Calculated properties

At the LDA level, IrPt (R-3m) (on the lattice of IrRh) shows a density of states within about 0.2 eV of the Fermi level of 1.213 states/eV per atom and a mean Fermi velocity of 5.296 10⁵ m/s.
At the AM05 level, Y4Au3Cd (P4/mmm) (on the lattice of Y4Au3Zn) shows a density of states within about 0.2 eV of the Fermi level of 0.705 states/eV per atom.
At the PBEsol level, Cu3AgIn (Cm) shows a density of states within about 0.2 eV of the Fermi level of 0.281 states/eV per atom.
At the PBEsol level, ZrOsSi (P-62m) shows a density of states within about 0.2 eV of the Fermi level of 0.468 states/eV per atom, a shear modulus (Hill average) of 118.9 GPa, a Young's modulus (Hill average) of 303.6 GPa, an elastic constant C11 of 398.5 GPa, an elastic constant C12 of 135.2 GPa and an elastic constant C13 of 171.2 GPa.